{"formula": "α-cristobalite SiO2(101) with 4.9 Si-H per nm²", "case": "etch step (*O)3SiH + HF(g) + HF(g) → (*O)2SiHF + *OH + HF(g) (HF breaking the Si-O back bond, with a second HF as the proton's relay), cell area 1.63 nm²", "xc": "r²SCAN+rVV10", "highest occupied level of the slab relative to the vacuum level before reaction [eV]": -8.13, "lowest unoccupied level of the slab relative to the vacuum level before reaction [eV]": -0.74, "change in outward dipole moment per cell from the initial surface to the transition state [e Å]": -0.22}
{"formula": "(110) surface of silicon with every outermost atom terminated by a single hydrogen atom", "case": "etch step (*Si)(*SiH)SiF2 + HF(g) + NH3(g) → (*Si)SiF3 + *SiH2 + NH3(g) (HF breaking the Si-Si chain bond, with NH3 as the proton's relay; once the site has reacted with 1 HF), cell area 1.25 nm²", "xc": "r²SCAN+rVV10", "remark": "its k-points omit Γ, so the gap may be too wide", "highest occupied level of the slab relative to the vacuum level before reaction [eV]": -5.50, "lowest unoccupied level of the slab relative to the vacuum level before reaction [eV]": -3.45, "slab HOMO energy vs. vacuum after reaction, with any gas-phase product removed [eV]": -5.54, "lowest unoccupied energy level of the slab relative to vacuum after the reaction step and removal of any gaseous product [eV]": -3.48}